Simulation summary

Task: estimate the r2SCAN+U result for AuV3O6 (space group P21).
Answer: calculated band gap 0.00 eV

Q: What does DFT (r2SCAN) give for Sr5Sn2Ge (space group I4/mcm)?
A: The volume is 36.5 Å³/atom.

Task: estimate the DFT (r2SCAN) result for LaY2H6 (space group I4/mmm).
Answer: density 4.65 g/cm³, energy above competing phases 11 meV/atom, cohesive energy 3.68 eV/atom and states at Fermi level 0.25 per eV per atom

Q: What does PBEsol+U+V (U and V by linear response) give for Mg2MnVO4 (space group Pmma) (element: V)?
A: The largest moment of an atom by PBEsol+U+V is 4.16 μB.

Task: estimate the r2SCAN+rVV10 result for Ba3Bi2 (space group R-3c).
Answer: density 5.18 g/cm³ and cohesive energy 3.42 eV/atom

Task: estimate the r2SCAN+rVV10 result for BiSe2 (space group P21/m) (NM calculation).
Answer: formation energy -0.25 eV/atom

Q: What does DFT (r2SCAN) give for Cu5O7 (space group C2/c)?
A: The volume is 9.9 Å³/atom.

Task: estimate the DFT (r2SCAN) result for AcPtBi (space group Pnma).
Answer: formation energy -1.07 eV/atom

Task: estimate the r2SCAN+rVV10 result for NaLiS (space group P4/nmm).
Answer: volume 17.2 Å³/atom

Task: estimate the r2SCAN+U result for Gd2VO5 (space group Pna21).
Answer: volume 13.2 Å³/atom

Q: What does r2SCAN+U give for double perovskite Bi2FeCrO6?
A: The formation energy is -1.69 eV/atom.

Q: What does DFT (r2SCAN) give for Fe2SBr2 (space group Fmm2)?
A: The density is 4.64 g/cm³, the energy above competing phases is 24 meV/atom and the cohesive energy is 3.62 eV/atom.